[PBEsol] w-BN, O at the N position, biaxial ε∥ = -0.75% on (0001), doping level 1/18: lattice constant a = 2.523 Å, c = 4.220 Å, average bond length at the dopant site (4 nearest neighbors) = 1.649 Å, change in average atomic volume = 0.263 %
[PBE] monoclinic BaSiN₂ [#14], C at the N position (4-fold site), 1 out of 16: lattice constant a = 6.453 Å, unit-cell parameter b = 7.683 Å, c = 5.686 Å, average bond length at the dopant site (2 nearest neighbors) = 1.837 Å, change in average atomic volume = 0.869 %
[PBE] CuPt-type InAlP₂, Pb at the In position, 1 out of 7: lattice constant a = 4.057 Å, c = 20.11 Å, average bond length at the dopant site (4 nearest neighbors) = 2.696 Å, change in average atomic volume = 1.514 %
[PBEsol] monoclinic In₃Al₂GaN₆ [#8]: lattice constant a = 5.745 Å, unit-cell parameter b = 9.951 Å, c = 5.804 Å, ρ = 5.854 g/cm3, mean NN distance = 1.958 Å, conventional unit cell angle β = 109.3 degrees